Simulation summary

Within r2SCAN, Mo2Pd3Pt4 [C2/m] is found to have an interband ε2 (3 eV) of 25 and an interband ε2 (5 eV) of 6.3.

TaRhIrPt [Pmmm, #47] was studied in r2SCAN, where its interband ε2 (3 eV) equals 35 and its interband ε2 (5 eV) equals 11.

Sr2ZnIn8 [P4/mmm] was studied in r2SCAN, where its interband ε2 (3 eV) equals 6.4 and its interband ε2 (5 eV) equals 3.4.

Within r2SCAN, Mg3RuRh2In3 [P-62m, #189] is found to have an interband ε2 (3 eV) of 11 and an interband ε2 (5 eV) of 6.5.

Y4Co7Si6 [Im-3m, #229] was studied in r2SCAN, where its interband ε2 (0.5 eV) equals 36, its interband ε2 (0.75 eV) equals 30, its interband ε2 (1 eV) equals 24, its interband ε2 (1.25 eV) equals 21, its interband ε2 (1.5 eV) equals 27 and its interband ε2 (2 eV) equals 25.

Within r2SCAN, TiMnCo2Rh2Al2 [P-4m2, #115] is found to have an interband ε2 (3 eV) of 22 and an interband ε2 (5 eV) of 8.5.

Ti5Ru6In [Immm, #71] was studied in r2SCAN, where its interband ε2 (0.5 eV) equals 32, its interband ε2 (0.75 eV) equals 15, its interband ε2 (1 eV) equals 7.7, its interband ε2 (1.25 eV) equals 18, its interband ε2 (1.5 eV) equals 33 and its interband ε2 (2 eV) equals 35.

Within r2SCAN, LaRhSb [Pnma, #62] is found to have an interband ε2 (3 eV) of 13 and an interband ε2 (5 eV) of 8.7.

AuHg3Br [R-3m, #166] was studied in r2SCAN+rVV10, where its interband ε2 (3 eV) equals 7.8 and its interband ε2 (5 eV) equals 5.9.

Within r2SCAN, Fe2WSi [P4/mmm, #123] is found to have an interband ε2 (3 eV) of 16 and an interband ε2 (5 eV) of 12.

Ag2CuTeS4 [I-4, #82] was studied in r2SCAN, where its interband ε2 (3 eV) equals 7.7 and its interband ε2 (5 eV) equals 4.4.

Within r2SCAN, La3Al2 [P4/mbm, #127] is found to have an interband ε2 (0.5 eV) of 72, an interband ε2 (0.75 eV) of 65, an interband ε2 (1 eV) of 47, an interband ε2 (1.25 eV) of 31, an interband ε2 (1.5 eV) of 19 and an interband ε2 (2 eV) of 15.